HSE predicts that the (11-20) face of Ag<sub>2</sub>CaS<sub>2</sub> (P-3m1) (slab thickness = 10.3 Å) has a calculated band gap of 1.9 eV. PBEsol+DMFT gives the (110) face of Al<sub>5</sub>Fe<sub>4</sub>Ir (P4/mmm) (slab thickness = 8.2 Å) a calculated band gap of 0.0 eV. HSE predicts that the (010) face of Cl<sub>6</sub>CsV (C2/m) (slab thickness = 10.3 Å) has a calculated band gap of 1.9 eV. GGA-PBEsol predicts that Si2CSn (Ama2) has a calculated band gap of 0.0 eV. DFT-LDA gives BaAs (P-62m) a calculated band gap of 0.2 eV. GGA-PBEsol gives the (010) face of CoSiZr (P2<sub>1</sub>/m) (slab thickness = 7.5 Å) a calculated band gap of 0.0 eV. DFT-LDA predicts that the (110) face of AlCoRuTi (F-43m) (slab thickness = 4.2 Å) has a calculated band gap of 0.0 eV. HSE gives Ir3Ni (P-6m2) a calculated band gap of 0.0 eV. r²SCAN gives a (001) film of Zn3In (about 8 Å thick, with Al for the outermost In) a calculated band gap of 0.0 eV. DFT-LDA gives the (110) face of In<sub>2</sub>Rh (Fm-3m) (slab thickness = 11.1 Å) a calculated band gap of 0.0 eV. HSE06+D3(BJ) gives a free-standing 2D crystal of NiTe (R3m) (thickness 1 layer) a calculated band gap of 0.0 eV. DFT-LDA predicts that CuRhSe<sub>4</sub> (P2/m) has a calculated band gap of 0.0 eV.